Computed values

* triclinic C13H10ClN3OS in P-1: r2SCAN+rVV10 shifted to the HSE06 gap refractive index n (λ → ∞) 1.84, high-frequency relative permittivity 3.38, index of refraction n for 589 nm light 1.90, zero-frequency electronic birefringence Δn(0) 0.234, optical birefringence at 589 nm 0.256, Abbe number Vd 18
* triclinic C10H13O11Pr in P-1: r2SCAN+rVV10 K/G 2.29, longitudinal sound velocity 4.38 km s⁻¹, transverse sound velocity 2.30 km s⁻¹, Debye-averaged speed of sound 2.57 km s⁻¹, Debye temp. 363 K, lower limit of lattice thermal conductivity 1.1 W/mK
* monoclinic Na3Cr2PuS6 in C2/m: r²SCAN local magnetic moment on Cr 2.89 μB, local magnetic moment on Pu 4.66 μB
* tetragonal Mn2PdAl3 in P4/mmm: r²SCAN 11 component of the elastic stiffness tensor in Voigt notation 183 GPa, 12 component of the elastic stiffness tensor in Voigt notation 39.8 GPa, 13 component of the elastic stiffness tensor in Voigt notation 88.2 GPa, 33 component of the elastic stiffness tensor in Voigt notation 139 GPa, 44 component of the elastic stiffness tensor in Voigt notation 111 GPa, 66 component of the elastic stiffness tensor in Voigt notation 83.2 GPa
* hexagonal HfOsAs in P-62m: r²SCAN bare Drude plasma energy 3.21 eV, minimum Drude plasma frequency over polarization directions 2.23 eV, lowest plasmon energy 22.28 eV, solar absorptance of an opaque sample 48 %, T_vis of a 10 nm film 22 %, width of the energy range where the principal components of Re ε differ in sign 0.00 eV
* monoclinic KLiInCl3 in P2_1/m: HSE06 theoretical direct gap Eg^dir 4.03 eV, theoretical fundamental gap including spin–orbit effects 3.84 eV
* monoclinic Cu2CdSiSeS3 in Cm: GW (G0W0@r2SCAN) quasiparticle weight at the valence band maximum 0.72, quasi-particle pole strength at the conduction band bottom 0.80
* orthorhombic Ca2GeAs2 in Cmc2_1: r²SCAN band gap pressure coefficient -9.4 meV/GPa, theoretical ∂Eg/∂(ln V) 0.47 eV, theoretical direct-gap volume deformation potential aV -0.79 eV, bulk modulus under hydrostatic loading 49.5 GPa